Simulation summary

* Sr3CaZrO6 in R-3c: r2SCAN net magnetic moment 0.00 μB/atom
* F₆KLaRb₂ in P2₁/c: r2SCAN net magnetic moment 0.00 μB/atom
* 20 µm of 2H-AlGaN2, doped to 2.8e16 cm⁻³: Band-to-band tunnelling model with HSE06 gap and PBE momentum matrix elements log10 of the tunnelling current at breakdown -13 A/cm²
* Pd₈Ra₃ in C2/m: BEEF-vdW net magnetic moment 0.00 μB/atom